PBEsol+SOC predicts that Ti2Co3Ni2Al3 (P4mm) has a net spin moment of 0.14 Bohr magnetons per atom.
DFT (PBEsol) predicts that Na2LaBiSe4 (P2/m) has a compression modulus of 37 GPa.
DFT (PBEsol) gives Pb4Hg3S6Se (R3m) an effective mass of electrons of 0.11 m0.
DFT (PBEsol) gives RbRuF6 (R-3m) a net spin moment of 0.38 Bohr magnetons per atom.
vdW-DF-C09 gives TiAg6Al (Pmm2) an atomic volume of 16.4 Å³/atom.
HSE06 hybrid DFT gives Sc5MnPd4 (P4/mmm) (AFM stacking of FM (001) layers) (remark: doubtful: it includes the strain energy of another functional's geometry) an energy relative to the FM-initialized state of -5.74 meV per Mn atom.
DFT-LDA gives CoNi5 (C2/m) a density of states within about 0.2 eV of the Fermi energy of 1.340 states/eV per atom, a degree of spin polarisation around E_F of -74.75 % and a largest atomic spin magnetic moment of 1.668 Bohr magnetons.
PBEsol+SOC predicts that Ca2RhZnO6 (C2/m) has a density of states within about 0.2 eV of the Fermi energy of 0.399 states/eV per atom, a largest atomic spin magnetic moment of 1.195 Bohr magnetons and a maximum magnitude of the site-projected orbital moment of 0.008 Bohr magnetons.
PET-MAD-S 1.6 (machine-learned potential) predicts that Ti5In3 (Cmmm) (remark: without LO-TO splitting) has a highest Γ-point phonon frequency of 252 1/cm.
DFT (PBEsol) gives CrHf2NbN4 (C2/m) an E_f of -1.40 eV/atom.
HISS gives Zr2W2N3 (C2/m) (+0.8% uniaxial deformation along [100]) a computed band gap E_g of 0.00 eV.
vdW-DF2 predicts that TiMnFe4 (F-43m) (remark: doubtful) has an atomic volume of 13.2 Å³/atom.